Computed values

According to HSE06 hybrid DFT, Cs2PbF2Br4 (I4/mmm) (on the lattice of Cs2PbF2Cl4) has a calculated band gap of 1.85 eV.